First-principles data

According to DSH, Ga5AlN6 (Pmm2, No. 25) has a calculated smallest direct gap of 3.756 eV.